Computed values

1. Cs$_3$ClBr$_2$ (10-10) surface in P-3m1, no. 164, 17.4 Å thick layer: r²SCAN γ$_{surf}$ 0.24 J m⁻²
2. LaRhAgGa$_2$ (1 0 0) surface in P4/nmm, no. 129, 6.5 Å thick layer: HSE (remark: doubtful: it includes the strain energy of another functional's geometry) γ$_{surf}$ 1.17 J m⁻²